With r2SCAN molecular dynamics, we obtain for the recoil ejection of AlBr from the surface of initially bare Al(110), then modified (added Br: 2.2 per nm²) (kick along the outward normal to the group AlBr as a whole, which has 7 Al-Al bonds to the surface and whose Al lies 2.31 Å below the highest atom, 0.90 nm² cell at 0 K, one trajectory after a recoil of 2.786 eV) a m(AlBr) within the atomic spheres at t = 23.44 fs of 0.00 μ_B, a m(AlBr) within the atomic spheres at t = 50.71 fs of 0.00 μ_B, a m(AlBr) within the atomic spheres at t = 81.88 fs of 0.00 μ_B, a m(AlBr) within the atomic spheres at t = 120.84 fs of 0.00 μ_B, a m(AlBr) within the atomic spheres at t = 167.59 fs of 0.00 μ_B and a m(AlBr) within the atomic spheres at t = 233.82 fs of 0.00 μ_B.